SCAN gives AlBNP (P6̄m2, hexagonal) ((0001) in-plane biaxial strain of +0.75%) a calculated E_g (direct) of 1.102 eV.

GGA-PBE predicts that a 2D sheet of W₂S₃Se (uniaxial strain of +2% parallel to the shortest primitive vector) (remark: doubtful) has a VBM depth below vacuum of 5.35 eV.